Calculated properties

formula & space group & system & functional & electron affinity [eV] \\
\hline
(1 0 1)-oriented AgGaTeSe surface & I212121, orthorhombic & terminated by Te over Ga, from the bulk band edges & r2SCAN+rVV10 & 4.62 \\
Cu2CdSiSe4 & Pmn21 & (120) surface, ending in CuSe over CdSe and Se, from the bulk band edges & r2SCAN & 4.06 \\
(0 1 0)-oriented Bi2AlSe2BrCl4 surface & P-1, triclinic & terminated by a half-occupied layer of Br over Cl, from the bulk band edges & HSE06 & 4.88 \\
chalcopyrite ZnSnAs2 & I-42d & (110) surface, ending in As over ZnSn, from the bulk band edges & HSE06 & 4.43 \\
(2 0 1)-oriented Sr3GaP3 surface & Cmce, orthorhombic & terminated by Sr over P, Sr, P, Ga, Sr, P and Sr, from the bulk band edges & r2SCAN+rVV10 & 2.38 \\
(0 0 1)-oriented Sb3AsTe6 surface & P21/m, monoclinic & terminated by Te over Sb, Te and Sb, from the bulk band edges & r2SCAN+rVV10 & 4.48 \\
(10-14)-oriented LiHF2 surface & R-3m, rhombohedral & terminated by F over LiH, from the bulk band edges & HSE06 & 0.40 \\
(10-10)-oriented K3NaP2O6F2 surface & P-3m1, trigonal & terminated by a half-occupied layer of KNa over 2 O, from the bulk band edges & r2SCAN & -0.53 \\